Simulation summary

| formula | symmetry | case | theory | electron affinity χ [eV] |
|---|---|---|---|---|
| (100) ordered InAs₀.₈Sb₀.₂ surface | Imm2 | 8.7 Å slab | DFT (r2SCAN) | 3.93 |